Computed values

At the SOGGA11 level, Sc₃ZrPd₂ (space group #123) shows a formation energy of -0.59 eV/atom.

At the MACE-MPA-0 (machine-learned potential) level, Pb2FeTaO6 (space group Pmm2) (remark: not the ground state) shows a volume of 13.6 Å³/atom.

At the r²SCAN level, Ge₂Te₂Se (space group #36) shows a formation energy of -0.04 eV/atom.

Measurements on unstrained S (orthorhombic, Fddd) find a band gap of 2.6 eV. At the HSE06+D3 level, rhombohedral sulfur (space group #148) (+2.25% (0001) biaxial strain) shows a calculated band gap of 3.35 eV.

According to r2SCAN+D3(BJ), Se2S (space group P1) (-2.4% biaxial strain in the (001) plane) has an energy relative to the unstrained cell of 2.600 meV/atom and a mean in-plane stress, positive in tension of -0.549 GPa.

According to SOGGA11, PbH3BrClF (space group Pnma) (at 2 GPa) has a mean electron effective mass of 2.17 m_e.

At the PET-OMat-S (machine-learned potential) level, Ti5Cu4Pt (space group P4/mmm) shows a volume of 14.8 Å³/atom.

At the HSEsol level, KCuH3 (space group I4/mmm) (remark: doubtful) shows a mean electron effective mass of 0.30 m_e.

According to rVV10, Cu2ZrS3 (space group P21/m) has a lowest optical phonon at the zone centre (negative if imaginary) of 15.52 cm⁻¹.

At the PET-OMat-S (machine-learned potential) level, ScPtPdCu (space group #47) shows a formation energy of -0.80 eV/atom.

According to PET-OMat-S (machine-learned potential), VWGe (space group #129) has an elastic constant C11 of 146.2 GPa, an elastic constant C12 of 254.5 GPa, an elastic constant C13 of 118.0 GPa, an elastic constant C33 of 337.4 GPa and an elastic constant C44 of 49.98 GPa.

At the r²SCAN level, Ba5In (space group P4/mmm) shows a calculated band gap of 0.00 eV.

At the LDA level, Hg₃Zn₄Te₇ (space group #160) (R3m-type order, 29% pairs of dissimilar atoms) shows a calculated band gap of 0.00 eV.

At the HSE06 level, NbMoSeTe₃ (space group #187) (-2.25% uniaxial deformation along [11̄00]) shows a density of states within about 0.4 eV of the Fermi level of 0.439 states/eV per atom.

According to MACE-MPA-0 (machine-learned potential), Co₆PdNi (space group #25) has a volume of 11.5 Å³/atom.

According to MACE-MPA-0 (machine-learned potential), FeCu₂ (space group #69) (-0.75% (001) biaxial strain) (remark: not the ground state) has an energy relative to the unstrained cell of 0.745 meV/atom and a mean in-plane stress, positive in tension of -1.337 GPa.

At the r2SCAN+D3(BJ) level, CSe₂ (carbon diselenide) (space group #136) shows a calculated band gap of 2.49 eV.

At the HSE06 level, V₂OH₂F₂ (space group #15) (applied [010]–[001] shear of +3.6%) (remark: doubtful) shows a mean electron effective mass of 2.86 m_e.

At the LDA level, ScHTeSe (space group Cmc21) (remark: doubtful: the gap is so narrow that the bands may be crossed or inverted) shows a calculated band gap of 0.07 eV.

According to GGA-PBEsol, MnScSb₂ (space group #164) has a density of states within about 0.2 eV of the Fermi level of 0.686 states/eV per atom, a mean Fermi velocity of 3.433 10⁵ m/s, a spin polarisation near the Fermi level of -4.09 %, a shear modulus (Hill average) of 41.17 GPa, a Young's modulus (Hill average) of 103.8 GPa and an elastic constant C11 of 115.2 GPa.

At the r²SCAN level, GdAgOS (space group #129) (remark: without LO-TO splitting) shows a highest zone-center phonon frequency of 497 cm-1.

According to LDA, Fe5CoRh2 (space group I4/mmm) (-2.25% biaxial strain in the (001) plane) has a net magnetic moment of 2.09 μB/atom.

According to r2SCAN+D3(BJ), C₂H₃N (MeCN) (space group #14) (6 GPa) has a hole mass (harmonic mean over directions) of 2.470 m_e.

According to MGGAC, Ti₆Al₃C₂N (space group #182) (+1.5% (0001) biaxial strain) has a density of states within about 0.4 eV of the Fermi level of 0.369 states/eV per atom.